## isolated Ru adatom on Ta(110) with 25% Mn in the top layer
transition-state theory on PBEsol results
remark: not checked against measurements; the clean slab's structure differs between functionals; the added element's arrangement is assumed; the prefactor is assumed, and may be tenfold off
rate per path of exchange with a surface atom (25 °C): 1.8e+07 s⁻¹
rate per path of exchange with a surface atom (100 °C): 2e+08 s⁻¹
rate per path of exchange with a surface atom (250 °C): 3.2e+09 s⁻¹
rate per path of exchange with a surface atom (400 °C): 1.5e+10 s⁻¹

## a single Ga adatom on Pt(100)
transition-state theory on RPBE with r²SCAN+rVV10's prefactor results
remark: the same calculation in r2SCAN+rVV10 missed its lab check on barriers; the prefactor is assumed, and may be tenfold off
rate per path of exchange with a surface atom (25 °C): 59000 s⁻¹
rate per path of exchange with a surface atom (100 °C): 2.4e+06 s⁻¹
rate per path of exchange with a surface atom (250 °C): 1.7e+08 s⁻¹
rate per path of exchange with a surface atom (400 °C): 1.7e+09 s⁻¹

## isolated Co adatom on Mo(110) with 25% Pt in the top layer
transition-state theory on RPBE with r²SCAN+rVV10's prefactor results
remark: not checked against measurements; functionals disagree on its spin; the added element's arrangement is assumed; the prefactor is assumed, and may be tenfold off
rate per path of exchange with a surface atom (25 °C): 5.1 s⁻¹
rate per path of exchange with a surface atom (100 °C): 1400 s⁻¹
rate per path of exchange with a surface atom (250 °C): 790000 s⁻¹
rate per path of exchange with a surface atom (400 °C): 2.7e+07 s⁻¹

## single Mo adatom on one layer of pseudomorphic Ir on Cu(111)
transition-state theory on PBEsol results
remark: not checked against measurements; the added element's arrangement is assumed; the prefactor is assumed, and may be tenfold off
rate per path of exchange with a surface atom (25 °C): 4.6e-07 s⁻¹
rate per path of exchange with a surface atom (100 °C): 0.0040 s⁻¹
rate per path of exchange with a surface atom (250 °C): 140 s⁻¹
rate per path of exchange with a surface atom (400 °C): 47000 s⁻¹

## a single Mo adatom on Al(111) with Sn in a quarter of its top layer
transition-state theory on r²SCAN+rVV10 results
remark: not checked against measurements; a lower route may have been missed; the adatom is metastable, as it's lower once it enters or rearranges the surface; the adatom is partly embedded, or the surface buckles under it; the added element's arrangement is assumed; the prefactor is assumed, and may be tenfold off
rate per path of exchange with a surface atom (25 °C): 26000 s⁻¹
rate per path of exchange with a surface atom (100 °C): 1.6e+06 s⁻¹
rate per path of exchange with a surface atom (250 °C): 1.8e+08 s⁻¹
rate per path of exchange with a surface atom (400 °C): 2.7e+09 s⁻¹

## a single W adatom on Ag(110)
transition-state theory on PBEsol with r²SCAN+rVV10's prefactor results
remark: the same calculation in r2SCAN+rVV10 missed its lab check on barriers; the adatom is metastable, as it's lower once it enters or rearranges the surface; the prefactor is assumed, and may be tenfold off; only a scale, as the barrier is under 3 kT
rate per path of exchange with a surface atom (100 °C): 1.2e+11 s⁻¹
rate per path of exchange with a surface atom (250 °C): 2.9e+11 s⁻¹
rate per path of exchange with a surface atom (400 °C): 4.6e+11 s⁻¹

## a single Ta adatom on Ni(100)
transition-state theory on r²SCAN+rVV10 with RPBE's prefactor results
remark: this method missed its lab check on barriers; the prefactor is assumed, and may be tenfold off
rate per path of exchange with a surface atom (25 °C): 2.7e-07 s⁻¹
rate per path of exchange with a surface atom (100 °C): 0.0018 s⁻¹
rate per path of exchange with a surface atom (250 °C): 38 s⁻¹
rate per path of exchange with a surface atom (400 °C): 9700 s⁻¹

## a single Ta adatom on Au(111)
transition-state theory on r²SCAN+rVV10 results
remark: this method missed its lab check on barriers; the adatom is metastable, as it's lower once it enters or rearranges the surface; the prefactor is assumed, and may be tenfold off
rate per path of exchange with a surface atom (25 °C): 8.9e+10 s⁻¹
rate per path of exchange with a surface atom (100 °C): 2.6e+11 s⁻¹

## one adsorbed Pt atom on an Rh(110) substrate
transition-state theory on r²SCAN+rVV10 with PBEsol's prefactor results
remark: this method missed its lab check on barriers; the slab's magnetism may be an artefact; the prefactor is assumed, and may be tenfold off
rate per path of exchange with a surface atom (25 °C): 0.010 s⁻¹
rate per path of exchange with a surface atom (100 °C): 7.2 s⁻¹
rate per path of exchange with a surface atom (250 °C): 13000 s⁻¹
rate per path of exchange with a surface atom (400 °C): 800000 s⁻¹

## one adsorbed Ta atom on an Pd(100) substrate
transition-state theory on PBEsol results
remark: the same calculation in r2SCAN+rVV10 missed its lab check on barriers; the adatom is metastable, as it's lower once it enters or rearranges the surface; the prefactor is assumed, and may be tenfold off
rate per path of exchange with a surface atom (25 °C): 1.5e+08 s⁻¹
rate per path of exchange with a surface atom (100 °C): 1.1e+09 s⁻¹
rate per path of exchange with a surface atom (250 °C): 1.1e+10 s⁻¹
rate per path of exchange with a surface atom (400 °C): 3.8e+10 s⁻¹

## lone Ta atom adsorbed on Ti(0001) with both in-plane lattice constants expanded by 3%
transition-state theory on PBEsol results
remark: not checked against measurements; functionals disagree on its spin; the prefactor is assumed, and may be tenfold off
rate per path of exchange with a surface atom (25 °C): 3.6e+07 s⁻¹
rate per path of exchange with a surface atom (100 °C): 5.1e+08 s⁻¹
rate per path of exchange with a surface atom (250 °C): 1.1e+10 s⁻¹
rate per path of exchange with a surface atom (400 °C): 6.7e+10 s⁻¹